r2SCAN run on SnMg3Se4 (No. 121) (remark: doubtful) finished: CBM effective mass = 0.58 m₀
HSE06 run on CaGeIn4O8 (No. 160) finished: CBM effective mass = 1.16 m₀
TASK run on cubic perovskite cesium magnesium trichloride finished: CBM effective mass = 0.42 m₀
HLE16 run on HgAg2GeS3Se (No. 8) finished: CBM effective mass = 0.21 m₀
HSE12 run on Mg4SSeTe2 (No. 156) finished: CBM effective mass = 0.24 m₀
r2SCAN run on Zr3MgSr2N6 (No. 12) (remark: doubtful) finished: CBM effective mass = 0.33 m₀
BEEF-vdW run on GeSn2Se2Te (No. 156) finished: CBM effective mass = 0.26 m₀
LDA run on ZnCdSi2Sb2P2 (No. 5) finished: CBM effective mass = 0.15 m₀
MS-PBEl run on MgLi2GeS2Se2 (No. 5) (remark: doubtful) finished: CBM effective mass = 0.58 m₀
r2SCAN run on CuLa2LiO2S2 (No. 115) (remark: doubtful) finished: CBM effective mass = 0.65 m₀
r2SCAN run on In3Ga2As4P (R3m) (remark: doubtful: the gap is so narrow that the bands may be inverted) finished: CBM effective mass = 0.02 m₀
r2SCAN+D3(BJ) run on CdCu2Cl4 (No. 111) finished: CBM effective mass = 0.35 m₀
r2SCAN run on Pb5SSe2Te2 (No. 166) (remark: doubtful) finished: CBM effective mass = 0.19 m₀
r2SCAN run on SnBa4Ge3O12 (No. 1) finished: CBM effective mass = 0.55 m₀
PBEsol run on AlCsS2 (No. 40) finished: CBM effective mass = 0.38 m₀
AM05 run on Ba4N2HI (No. 166) finished: CBM effective mass = 0.78 m₀
rev-vdW-DF2 run on defect chalcopyrite magnesium gallium selenide finished: CBM effective mass = 0.17 m₀
r2SCAN run on ThAg2Rb2S4 (No. 12) finished: CBM effective mass = 0.63 m₀
r2SCAN+SOC run on VAu3S3Se (No. 160) (remark: doubtful) finished: CBM effective mass = 1.86 m₀
PBEsol run on Pb6S3Se2Te (P3m1) finished: CBM effective mass = 0.28 m₀
PBEsol run on GaInMgTe4 (No. 82) (remark: doubtful) finished: CBM effective mass = 0.13 m₀
r2SCAN run on InGa2Al2As5 (I-4m2) finished: CBM effective mass = 0.08 m₀
PBEsol run on In2BaSe4 (No. 97) (remark: doubtful) finished: CBM effective mass = 0.32 m₀
TASK run on NiPtHf2Ge2 (No. 115) finished: CBM effective mass = 0.65 m₀